Computed values

tetragonal EuH2 (europium dihydride) (P4_2/mnm) by PBEsol → ΔE_f -0.42 eV per atom